[B1WC] ordered BiSbSe1.5Te1.5 (C2/m): calculated widest gap near the Fermi level = 0.736 eV, calculated gap between filled and empty levels = 0.736 eV
[N12] Ga5CuTe8 (P-42m): calculated widest gap near the Fermi level = 0.320 eV, calculated gap between filled and empty levels = 0.320 eV
[HSE06] y-YDS, substitutional tungsten impurity at the yttrium site (W_Y), 1/8 substitution: calculated widest gap near the Fermi level = 3.373 eV, calculated gap between filled and empty levels = 3.373 eV, net spin moment of the cell = 3 μB
[HISS] sodium orthotitanate (Na4TiO4) (P-1), neutral sodium vacancy (V_Na) (site 2 of 4), supercell of 36 atoms: calculated widest gap near the Fermi level = 4.066 eV, calculated gap between filled and empty levels = 1.187 eV, net spin moment of the cell = 1 μB, largest spin moment on one atom = 0.666 μB